Calculated properties

Calculations on a 2D form of W2S3Te with r2SCAN+rVV10 (remark: doubtful) yield an electron affinity of 4.33 eV.

Calculations on SnGe3Si (R3m, #160) with HSE06 yield a density of states within about 0.4 eV of the Fermi level of 0.023 states/eV per atom.

Calculations on the (11-20) surface of Ta4ZnGaC2 (P-6m2, #187) (7.7 Å film) with r2SCAN yield a work function of 3.80 eV.

Calculations on Au2Cu3Al2 (C2/m, #12) with PBEsol yield a bulk modulus of 148 GPa.

With PBEsol, we obtain for Fe12ZnInGe2 (I4/mmm, #139) a volume of 12.0 Å³ per atom.

With PBEsol, we obtain for Sb substituting for Pd in L12 Pd3Sn (Pm-3m) (1 in 24) a substitution energy of 1.30 eV.

With HSE06, we obtain for a neutral F_i center in HgZnSe2 (Pmn2_1, #31) (32-atom cell, from the pure elements) (remark: doubtful: it includes the strain energy of another functional's geometry) a formation energy of -0.96 eV.

Calculations on Ga5Al2N5AsP (Cm, #8) with vdW-DF (remark: doubtful: it includes the strain energy of another functional's geometry) yield an energy of mixing from Ga5Al2N5P2 and Ga5Al2N5As2 in the Cm structure of 3.581 meV/atom.

With HSE06, we obtain for a neutral O_i center in ScBiSe (P4/nmm, #129) (24-atom cell) a density of states within about 0.4 eV of the Fermi level of 0.306 states/eV per atom.

With PBEsol+DMFT, we obtain for Co3Ni (P6_3/mmc, #194) a largest lasting moment of a d shell in the paramagnet of 0.859 μB, a largest instantaneous moment of a d shell of 1.627 μB and a mass enhancement of the quasiparticles of 2.365.

Calculations on the (100) surface of RbNaSe (P4/nmm, #129) (4.8 Å film) with MGGAC yield an ionization energy of 2.94 eV.

With LDA, we obtain for a 2D form of WSnS2Se2 (Cm, #8) (2 layers) a density of states within about 0.2 eV of the Fermi level of 0.314 states/eV per atom.

Calculations on the (101) surface of Mg2GeSe4 (I-42m, #121) (15.7 Å film) with PBEsol yield an ionization energy of 6.19 eV.

Calculations on a neutral O_i center in hexagonal lanthanum sesquioxide (P-3m1, #164) (30-atom cell) with r2SCAN yield a largest shift of a host atom of 0.700 Å.

Calculations on Te substituting for Se in Ge2S3Se (Cm) (1 in 6) with r2SCAN+D3(BJ) yield a calculated widest gap near the Fermi level of 1.707 eV and a calculated gap between filled and empty levels of 1.707 eV.

Calculations on GaAl5N4P2 (Cm) with AK13 yield a calculated widest gap near the Fermi level of 1.366 eV and a calculated gap between filled and empty levels of 1.366 eV.

With PBEsol, we obtain for a neutral Se vacancy (site 1 of 2) in Hg4SSe2Te (P1) (32-atom cell, from the pure elements) a formation energy of 1.39 eV.

Calculations on a Sc_In center (site 1 of 2) in InAlN2 (Pmm2, #25) (1 in 12) with HSE06 yield a calculated widest gap near the Fermi level of 2.147 eV and a calculated gap between filled and empty levels of 2.147 eV. As measured, Al0.5In0.5N (alloy, wurtzite, P63mc) has an optical gap of 2.56 eV (film, sputtered on sapphire, degenerate n-type 10^20-10^21 cm-3, Burstein-Moss shifted).

Calculations on Ba3SbO6 (R-3, #148) with WC yield a density of states within about 0.4 eV of the Fermi level of 0.812 states/eV per atom.

With PBEsol, we obtain for Co substituting for Li in LiMgH3 (R-3) (1 in 8) a substitution energy of 1.51 eV.

With r2SCAN+rVV10, we obtain for a 2D form of Ge3S2I2 (C2/m, #12) (2 layers) an electron effective mass of 0.15 electron masses.

With HSE06, we obtain for RaS2 (C2/c, #15) a calculated band gap of 2.78 eV.

With HSE06, we obtain for the (110) surface of NbPdZn2 (P4/mmm) (6.1 Å film) a work function of 4.37 eV.

Calculations on the (100) surface of BaCuSF (P4/nmm) (16.1 Å film) with MS0 yield an ionization energy of 3.27 eV.